TiSn4 (#65) / HISS+SOC / DOS within ~0.4 eV of EF 0.316 states/eV per atom